Calculated properties

Calculations on Va_O-Va_Zr in monoclinic zirconia (charge -1, spin 1/2, on the O site with 3 Zr at a mean 2.09 Å, about C1 symmetry, nucleus: Zr with 7 O at 2.05 to 2.27 Å, 4.63 Å from the atom with the most spin) with HSE06 (remark: this charge is never the stable one; the isotropic part lacks core polarization) yield an axial ⁹¹Zr hyperfine coupling b (A∥ = a + 2b) of -0.82 MHz.

Calculations on Al_Zr-Va_O in HZO (HfZrO4) (Pc, no. 7) (polar orthorhombic phase, Hf and Zr in alternate (001) planes, charge +2, spin 1/2, on the O site with 2 Hf and 2 Zr at a mean 2.19 Å, about C1 symmetry, nucleus: Zr with 7 O at 2.04 to 2.51 Å, 2.51 Å from the atom with the most spin) with HSE06 (remark: the isotropic part lacks core polarization) yield an axial ⁹¹Zr hyperfine coupling b (A∥ = a + 2b) of -0.31 MHz.